Simulation summary

compound  space group  functional  remark  result
PbZn4SSe4  R3m  DFT-LDA  -  hole effective mass (harmonic mean over directions) 0.382 m₀
trigonal CdO6TeTi  P312  r2SCAN meta-GGA  doubtful  hole effective mass (harmonic mean over directions) 1.801 m₀
orthorhombic barium yttrium oxide (BaY2O4)  Cmcm  DFT (PBEsol)  doubtful  hole effective mass (harmonic mean over directions) 2.575 m₀
monoclinic AlGaS2Se  Cm  DFT (PBEsol)  -  hole effective mass (harmonic mean over directions) 0.965 m₀; GH 21.76 GPa; VRH Young's modulus 53.51 GPa; VRH Poisson's ratio 0.230; aggregate compressional wave velocity VP 4.177 km s⁻¹
trigonal Li2S2Sr  P-3m1  DFT-LDA  -  hole effective mass (harmonic mean over directions) 0.598 m₀; GH 35.31 GPa; VRH Young's modulus 85.94 GPa; C11 91.60 GPa; C12 23.74 GPa
orthorhombic K3NaO2Rb2Te  Pmm2  HSE06 hybrid DFT  doubtful  hole effective mass (harmonic mean over directions) 2.472 m₀
monoclinic Al4InP3Sb2  Cm  DFT (PBEsol)  doubtful  hole effective mass (harmonic mean over directions) 0.360 m₀
GaAl2N2P  P21  DFT (PBEsol)  doubtful  hole effective mass (harmonic mean over directions) 0.506 m₀
rhombohedral Be4HgSSe4  R3m  r2SCAN meta-GGA  -  hole effective mass (harmonic mean over directions) 0.505 m₀
monoclinic Cl2H2O2PbSr  Cm  LAK  -  hole effective mass (harmonic mean over directions) 2.109 m₀
cubic ordered Rb0.75K0.25H  Pm-3m  r2SCAN meta-GGA  -  hole effective mass (harmonic mean over directions) 0.949 m₀
LiInO2  R-3m  DFT (PBEsol)  doubtful  hole effective mass (harmonic mean over directions) 1.117 m₀
monoclinic LaSSe  Cm  DFT (PBEsol)  doubtful  hole effective mass (harmonic mean over directions) 0.572 m₀
monoclinic Cd2HgS3SeZn  Pm  r2SCAN meta-GGA  -  hole effective mass (harmonic mean over directions) 0.295 m₀; highest Γ-point phonon frequency of the simulation cell 294.9 cm⁻¹; Cd3HgS3Se–Zn3HgS3Se mixing energy (Pm endmembers as reference) 10.09 meV atom⁻¹
monoclinic Be2BiSb3Si2  C2  HSE06 hybrid DFT  -  hole effective mass (harmonic mean over directions) 0.163 m₀; BeSiSb2–BeSiBi2 mixing energy (I-42d endmembers as reference) 1.277 meV atom⁻¹
monoclinic GeLi2MgS2Se2  C2  GAM  doubtful  hole effective mass (harmonic mean over directions) 0.758 m₀
monoclinic LiNaPbSe4Zn  Pc  r2SCAN+rVV10+SOC  -  hole effective mass (harmonic mean over directions) 0.458 m₀
triclinic NbO12Ta5Zr2  P1  DFT (PBEsol)  -  hole effective mass (harmonic mean over directions) 2.319 m₀; GH 64.46 GPa; VRH Young's modulus 168.6 GPa; highest Γ-point phonon frequency of the simulation cell 764.2 cm⁻¹; ZrNb3O6–ZrTa3O6 mixing energy (R-3 endmembers as reference) -1.709 meV atom⁻¹; VRH Poisson's ratio 0.307
Mg2SnSiAs4  I-4  LAK  -  hole effective mass (harmonic mean over directions) 0.328 m₀
monoclinic BaCa3MgTe5  Cm  r2SCAN meta-GGA  -  hole effective mass (harmonic mean over directions) 0.382 m₀; GH 20.76 GPa; VRH Young's modulus 51.95 GPa; VRH Poisson's ratio 0.251; aggregate compressional wave velocity VP 3.701 km s⁻¹
hexagonal C2SiZr  P63mc  r2SCAN meta-GGA  -  hole effective mass (harmonic mean over directions) 0.291 m₀
cubic gallium vanadate (GaVO4)  Fd-3m  AM05  -  hole effective mass (harmonic mean over directions) 1.870 m₀
monoclinic In3La2ScTe6  Cm  HSE06 hybrid DFT  -  hole effective mass (harmonic mean over directions) 0.219 m₀; highest Γ-point phonon frequency of the simulation cell 190.4 cm⁻¹; ScInTe2–LaInTe2 mixing energy (R3m endmembers as reference) 14.36 meV atom⁻¹
trigonal Cu2SrTe2  P-3m1  DFT (PBEsol)  -  hole effective mass (harmonic mean over directions) 0.190 m₀